Simulation summary

When the C_i–F_Cu defect pair in Cu [Fm-3m] (108-site supercell, pair distance 3.44 Å, no shared host neighbors, C coordinated to 6 Cu) is calculated with RPBE on rescaled r2SCAN geometries (remark: not checked against measurements), the E_bind (> 0 attractive, < 0 repulsive) is 0.193 eV.